{"compound": "Pm-3m BaZrO3(110)/Imma SiB3(010) heterojunction", "method": "r2SCAN+rVV10 with HSE06 band edges", "ΔEv (BaZrO3 relative to SiB3) [eV]": -2.27, "ΔEc (BaZrO3 relative to SiB3) [eV]": 0.221}
{"compound": "I-42d CuBS2(101) on P2/c MgWO4(110)", "method": "r2SCAN+rVV10 with HSE06 band edges", "ΔEv (CuBS2 relative to MgWO4) [eV]": 3.75, "ΔEc (CuBS2 relative to MgWO4) [eV]": 1.67}
{"compound": "NiZnAl2 intermetallic", "space_group": "#136", "method": "r2SCAN meta-GGA", "computed band-gap energy [eV]": 0.0}
{"compound": "Ta3W2SiB2", "space_group": "I4cm", "method": "r2SCAN meta-GGA", "computed band-gap energy [eV]": 0.0}
{"compound": "Cd/BeTe(110) stack", "method": "r2SCAN with HSE06 band edges", "remark": "this method failed a lab check: a barrier's change between two contacts on one III–V crystal; this method failed a lab check: a barrier's change between two nitrides or other such compounds on Si or Ge", "n-type Schottky barrier height [eV]": 1.92, "p-type Schottky barrier height [eV]": 0.486}
{"compound": "β-Ga2O3/β-AlGaO3, (010) orientation, at the in-plane lattice constant of β-AlGaO3", "method": "a dielectric-dependent hybrid with spin–orbit coupling", "ΔEc (β-AlGaO3 relative to β-Ga2O3) [eV]": 1.15, "computed Eg(β-Ga2O3) [eV]": 5.23, "computed Eg(β-AlGaO3) [eV]": 6.41}
{"compound": "Fm-3m PbF2(111) deposited on P-3m1 HfS2(0001)", "method": "r2SCAN+rVV10", "work per unit area to separate the interface into two free surfaces [J/m^2]": 0.266, "minimum interfacial distance [Å]": 3.06, "interfacial dipole [eV]": 0.223}
{"compound": "PbHg3CdZn4Sn3O16", "space_group": "#1", "method": "r2SCAN meta-GGA", "minimum directional electron effective mass [mₑ]": 0.16, "electron effective mass in the heaviest direction [mₑ]": 0.18, "energy separation to the next conduction band at the CBM [eV]": 2.74, "minimum interband spacing to the next-higher band over near-edge electron states [eV]": 2.57, "splitting between the spin-up and spin-down conduction band minima [eV]": 0.00, "hole effective mass in the lightest direction [mₑ]": 4.46}
{"compound": "Cmce CoGe2(110) deposited on F-43m BeTe(110)", "method": "r2SCAN+rVV10", "minimum interfacial distance [Å]": 2.27, "interfacial dipole [eV]": -0.0339}
{"compound": "Er3Si5/InAs(110) stack", "method": "r2SCAN meta-GGA", "specific interface energy γi [J/m^2]": -0.226}
{"compound": "Im-3m Cr(110) deposited on F-43m SiC(110)", "method": "r2SCAN+rVV10", "remark": "this method failed a lab check: work of separation", "work per unit area to separate the interface into two free surfaces [J/m^2]": 4.58}
{"compound": "Zn4TeS3", "space_group": "I-42m", "method": "r2SCAN meta-GGA", "bulk modulus B0 [GPa]": 69}
{"compound": "Ga0.1875In0.8125As/In0.125Al0.875As0.625Sb0.375, (001) orientation, at the in-plane lattice constant of InP", "method": "HSE06 with spin–orbit coupling", "ΔEc (In0.125Al0.875As0.625Sb0.375 relative to Ga0.1875In0.8125As) [eV]": 1.06, "ΔEv (Ga0.1875In0.8125As relative to In0.125Al0.875As0.625Sb0.375) [eV]": 0.106, "computed Eg(In0.8125Ga0.1875As) [eV]": 0.421, "computed Eg(In0.125Al0.875As0.625Sb0.375) [eV]": 1.59}
{"compound": "TmNi2OsBe2", "space_group": "Cmmm", "method": "DFT-LDA", "formation enthalpy [eV atom⁻¹]": -0.4}
{"compound": "Fm-3m SnF3(111) deposited on P4_2/nmc HfO2(101)", "method": "r2SCAN+rVV10", "work per unit area to separate the interface into two free surfaces [J/m^2]": 1.13, "minimum interfacial distance [Å]": 2.14, "interfacial dipole [eV]": -0.352}
{"compound": "Fm-3m Al(111) deposited on P-31m Ta2N(11-2-1)", "method": "r2SCAN+rVV10", "work per unit area to separate the interface into two free surfaces [J/m^2]": 3.12, "minimum interfacial distance [Å]": 2.66, "work function of Al minus that of Ta2N [eV]": -0.209}